Computed values

formula, symmetry, system, method, specific surface energy [J m-2]
MgNb₂Ir₂Zn₃(100) slab, "I4̄2d, #122", -, DFT-r2SCAN, 1.9
YPd₄AgHg(101) slab, "I4̄m2, #119", -, DFT-r2SCAN, 1.2
MgIr8Ga7, Pm-3m, (110) surface, DFT-r2SCAN, 1.5
KCuSnTe₂(001) slab, "Pnma, #62", -, DFT-r2SCAN, 0.2
Zn₄PSeSCl(103) slab, "I4̄, #82", -, DFT-r2SCAN, 0.5
KAg₂VS₄(001) slab, "I4̄2m, #121", -, DFT-r2SCAN, 0.2
BeIn₂S₄(103) slab, "I4̄, #82", -, DFT-r2SCAN, 0.7
Be2GaVN4, I-42m, (110) surface, DFT-r2SCAN, 2.1
NbNi₆As(111) slab, "Pm3̄m, #221", spin-paired calculation, DFT-r2SCAN, 1.7
Ba₂PbO₂(SO₄), "Cmc2₁, #36", (010) slab, DFT-r2SCAN, 0.3
CuAl₃PN₅(105) slab, "P4̄2₁m, #113", -, r2SCAN+rVV10, 2.7
BiAsO₃(010) slab, "Pna2₁, #33", -, DFT-r2SCAN, 0.2
TaPt(011) slab, "Pmma, #51", -, DFT-r2SCAN, 2.4
CsHf₃Te₃(101̄0) slab, "P6₃/m, #176", -, r2SCAN+rVV10, 0.2
CaNi₂Zn₃(101̄0) slab, "P6/mmm, #191", "another termination, nonmagnetic calculation", DFT-r2SCAN, 1.3
Cs₁₅AgPd₈I₁₆Cl₃₂(111̄) slab, "C2, #5", -, DFT-r2SCAN, 0.1